Within LDA, La<sub>2</sub>LuAlO<sub>6</sub> in C2/m (ε_[001] = +0.8%, uniaxial) is found to have a volume per atom of 12.3 Å^3/atom.
ordered Ga<sub>0.5</sub>Al<sub>0.5</sub> in Cmmm was studied in PET-OMAD-S (machine-learned potential), where its volume per atom equals 16.7 Å^3/atom.